Simulation summary

With r²SCAN, we obtain for KTaAs2 (I-42d) (+0.8% biaxial strain in the (001) plane) (remark: without LO-TO splitting) an ω_max(Γ) of 299 cm-1.